bare Au(111), ordered monolayer of the alcohol C12H26O (R-OH → RO* + ½ H2, R = dodecyl), 4.58 molecules per nm², 1 per cell / rev-vdW-DF2 (remark: this kind of calculation missed its lab check; such changes were mostly too negative; without the herringbone reconstruction) / work function shift relative to the uncoated surface -0.93 eV
clean NiAl(110), ordered monolayer of the thiol C4H10S (R-SH → RS* + ½ H2, R = butyl), 4.33 molecules/nm², 1 per cell / optB88-vdW on rev-vdW-DF2 geometries (remark: this kind of calculation missed its lab check; such changes were mostly too negative; noisy by about 0.05 eV) / work function shift relative to the uncoated surface -1.24 eV
bare m-HfO2(001) surface, ordered monolayer of the phosphonic acid C11H26NO3P (R-PO(OH)2 → RPO3H* + H*, R = 11-aminoundecyl, H* on a surface anion), 2.53 molecules/nm², 2 per cell / optB88-vdW on rev-vdW-DF2 geometries (remark: this kind of calculation missed its lab check; such changes were mostly too negative; the surface may rebuild to a lower form; protons moved, so the layer isn't quite the equation's product; includes a rearrangement of the surface) / ΔΦ (vacuum level shift, no band bending) -1.89 eV
clean TiC(100), ordered monolayer of the carboxylic acid C9H18O2 (R-COOH → RCOO* + ½ H2, R = octyl), 4.29 molecules/nm², 2 per cell / rev-vdW-DF2 (remark: this kind of calculation missed its lab check; such changes were mostly too negative) / work function shift relative to the uncoated surface -0.50 eV
pristine Cu(100), ordered monolayer of the phosphonic acid C6H6F9O3P (R-PO(OH)2 → RPO3H* + ½ H2, R = 1H,1H,2H,2H-perfluorohexyl), 2.63 molecules/nm², 1 per cell / BEEF-vdW on rev-vdW-DF2 geometries (remark: this kind of calculation missed its lab check; such changes were mostly too negative) / work function shift relative to the uncoated surface -0.53 eV
(0001) face of 4H-SiC fully covered with OH, one on each surface Si atom, ordered monolayer of the silanetriol C12H25F3O3Si (O-H* + R-Si(OH)3 → O-Si(OH)2R* + H2O, R = 12,12,12-trifluorododecyl), 4.07 molecules/nm², 1 per cell / rev-vdW-DF2 (remark: this kind of calculation missed its lab check; on the hexagonally stacked one of this polytype's two terraces; such changes were mostly too negative; the silanes aren't cross-linked; the uncoated slab has two close forms, which differ in work function) / ΔΦ (vacuum level shift, no band bending) 2.42 eV
bare rutile SnO2(110), ordered monolayer of the carboxylic acid C12H25NO2 (R-COOH → RCOO* + H*, R = 11-aminoundecyl, H* on a surface anion), 3.11 molecules/nm², 2 per cell / optB88-vdW on rev-vdW-DF2 geometries (remark: this kind of calculation missed its lab check; sensitive to the slab's thickness; such changes were mostly too negative) / ΔΦ (vacuum level shift, no band bending) -2.50 eV
pristine Co(0001), ordered monolayer of the phosphonic acid C10H6F17O3P (R-PO(OH)2 → RPO3* + H2, R = 1H,1H,2H,2H-perfluorodecyl), 3.81 molecules/nm², 2 per cell / BEEF-vdW on rev-vdW-DF2 geometries (remark: this kind of calculation missed its lab check; such changes were mostly too negative) / work function shift relative to the uncoated surface 0.99 eV